{"formula": "Eu1 Mn1 O2", "sg": "R-3m, #166", "case": "+1% biaxial strain in the (0001) plane", "xc": "MACE-MPA-0 (machine-learned potential)", "remark": "not the ground state", "energy difference ΔE with respect to the unstrained lattice [meV/atom]": 1.599, "avg. in-plane stress (+ = tension) [GPa]": 1.804}
{"formula": "C1 Ge5 Si6", "sg": "P3m1, #156", "case": "+1.5% biaxial strain in the (0001) plane", "xc": "PET-MAD-S 1.6 (machine-learned potential)", "energy difference ΔE with respect to the unstrained lattice [meV/atom]": 4.922, "avg. in-plane stress (+ = tension) [GPa]": 2.667}
{"formula": "BaSrTi2O6 (BST50)", "sg": "P4/mmm, #123", "case": "+0.5% uniaxial strain along [001]", "xc": "rigid-ion Morse (force field)", "energy difference ΔE with respect to the unstrained lattice [meV/atom]": 0.135, "longitudinal stress in uniaxial tension (+) or compression (−) [GPa]": 0.717}
{"formula": "Al2 N5 Sc2 Y1", "sg": "R3m, #160", "case": "+0.75% biaxial strain in the (10-10) plane", "xc": "DFT-PBE", "energy difference ΔE with respect to the unstrained lattice [meV/atom]": 1.501, "avg. in-plane stress (+ = tension) [GPa]": 3.034}
{"formula": "Hf1 S1 Te1", "case": "freestanding sheet, +1% biaxial strain in its plane", "xc": "DFT-PBE", "energy difference ΔE with respect to the unstrained lattice [meV/atom]": 1.684, "mean in-plane 2D stress (positive = tensile) [N/m]": 0.679}
{"formula": "As1 P1 Sn1 Zn1", "sg": "Pmm2, #25", "case": "-1% uniaxial strain along [010]", "xc": "DFT-PBE", "energy difference ΔE with respect to the unstrained lattice [meV/atom]": 0.756, "longitudinal stress in uniaxial tension (+) or compression (−) [GPa]": -0.967}
{"formula": "In2 S1 Se1", "sg": "P-3m1, #164", "case": "-3% biaxial strain in the (0001) plane", "xc": "PBE+D3(BJ)", "energy difference ΔE with respect to the unstrained lattice [meV/atom]": 13.90, "avg. in-plane stress (+ = tension) [GPa]": -2.768}
{"formula": "CuAu-ordered Ga2PAs", "sg": "P-4m2", "case": "+2% biaxial strain in the (100) plane, other dimensions held", "xc": "DFT-PBE", "energy difference ΔE with respect to the unstrained lattice [meV/atom]": 8.557, "avg. in-plane stress (+ = tension) [GPa]": 3.117}